Calculations on Si7C6Ge [R3m] with r2SCAN+rVV10 yield an electronic DOS in a window of about ±0.4 eV centered on the Fermi energy of 0.114 states/eV per atom. With PBE+D3(BJ), we obtain for Nb3MoS7Se [P3m1] (remark: doubtful) an electronic DOS in a window of about ±0.4 eV centered on the Fermi energy of 0.521 states/eV per atom. With LDA, we obtain for WMoTa2S8 [P3m1] (-1% biaxial strain in the (0001) plane) an electronic DOS in a window of about ±0.4 eV centered on the Fermi energy of 0.319 states/eV per atom. With rev-vdW-DF2, we obtain for Ti4Se3Te5 [Pm] (on the lattice of Mo4Se3Te5) an electronic DOS in a window of about ±0.4 eV centered on the Fermi energy of 0.518 states/eV per atom. Calculations on Ti2PtNiSi2 [Pmn2_1] (+1.5% biaxial strain in the (010) plane, other dimensions held) with BLYP yield an electronic DOS in a window of about ±0.4 eV centered on the Fermi energy of 0.606 states/eV per atom, an E_strain of 7.704 meV atom⁻¹ and a mean biaxial stress (tension positive) of 5.274 GPa. Calculations on Zr2WTiO8 [Pm] with LDA (remark: doubtful) yield an electronic DOS in a window of about ±0.4 eV centered on the Fermi energy of 0.428 states/eV per atom. With PBE, we obtain for Ta2N2PCl [Pc] (-1% biaxial strain in the (010) plane) an electronic DOS in a window of about ±0.4 eV centered on the Fermi energy of 0.274 states/eV per atom, an E_strain of 2.690 meV atom⁻¹ and a mean biaxial stress (tension positive) of -2.879 GPa. Calculations on In6GaP5As2 [I4mm] with WC (remark: doubtful: the average over energy may be far from the value at the Fermi level itself, and can even change the other way) yield an electronic DOS in a window of about ±0.4 eV centered on the Fermi energy of 0.441 states/eV per atom.